Simulation summary

r²SCAN gives monoclinic Ru3SrO9 [P21/m, #11] a bulk modulus of 126 GPa.
r²SCAN gives L21 AlMnAu2 a bulk modulus of 134 GPa.
r²SCAN predicts that alpha-Ga4GeO8 has a bulk modulus of 176 GPa.
r²SCAN predicts that NaReO4 [I41/a] has a bulk modulus of 32 GPa.
r²SCAN predicts that rhombohedral VTiO3 [R-3, #148] has a bulk modulus of 205 GPa.
r²SCAN gives MnCo3Ga4 [P4/mmm] a bulk modulus of 147 GPa.
r²SCAN gives tetragonal SnGaMn2 [I4mm, #107] a bulk modulus of 70 GPa.
r²SCAN gives cubic IrCaNaH6 [F-43m, #216] a bulk modulus of 47 GPa.
r²SCAN gives hexagonal MnScSi [P-62m, #189] a bulk modulus of 97 GPa.
r²SCAN gives HgZn3Te4 [Pmn21] a bulk modulus of 47 GPa.
r²SCAN predicts that triclinic CaAsP2 [P-1, #2] has a bulk modulus of 51 GPa.
r²SCAN predicts that orthorhombic Ba2OI2 [Ibam, #72] has a bulk modulus of 25 GPa.
r²SCAN+U+rVV10 predicts that V6O5F19 [Cm] has a bulk modulus of 30 GPa.
r²SCAN predicts that orthorhombic BaCl2O6 [Fdd2, #43] has a bulk modulus of 32 GPa.
r²SCAN gives orthorhombic AlPdHf [Amm2, #38] a bulk modulus of 154 GPa.
r²SCAN gives cubic SrBa8B6N12 [Pm-3m, #221] a bulk modulus of 68 GPa.
r²SCAN+rVV10 gives InGeTe3 [R-3] a bulk modulus of 27 GPa.
r²SCAN gives orthorhombic FeY3 [Pnma, #62] (without spin polarization) a bulk modulus of 56 GPa.
r²SCAN gives orthorhombic LuLaO3 [Pnma, #62] a bulk modulus of 155 GPa.
r²SCAN gives rhombohedral Ga2Co3V3 [R3m, #160] a bulk modulus of 186 GPa.
r²SCAN predicts that tetragonal CrCs2F6 [I4/mmm, #139] has a bulk modulus of 19 GPa.
r²SCAN predicts that monoclinic Mg2O5S [C2/m, #12] has a bulk modulus of 65 GPa.
r²SCAN predicts that monoclinic VCrS3 [P21/m, #11] has a bulk modulus of 71 GPa.
r²SCAN gives hexagonal Fe7Sc3B2 [P63/mmc, #194] a bulk modulus of 147 GPa.
r²SCAN+rVV10 predicts that Mg4TeSe3 [R3m] has a bulk modulus of 47 GPa.
r²SCAN+rVV10 gives tetragonal Cd2TeSe [P-4m2, #115] a bulk modulus of 48 GPa.
r²SCAN gives triclinic Ti4Li8O11 [P1, #1] a bulk modulus of 107 GPa.
r²SCAN gives Ti2Cr3Pt3 [Pmmm] a bulk modulus of 178 GPa.
r²SCAN predicts that tetragonal BiAuPd4 [P4/mmm, #123] has a bulk modulus of 151 GPa.
r²SCAN predicts that monoclinic Mg3Se2S [Cc, #9] has a bulk modulus of 53 GPa.
r²SCAN gives monoclinic CuGe2As3 [Cc, #9] a bulk modulus of 72 GPa.
r²SCAN predicts that monoclinic PtNi3Si4 [P21/m, #11] has a bulk modulus of 184 GPa.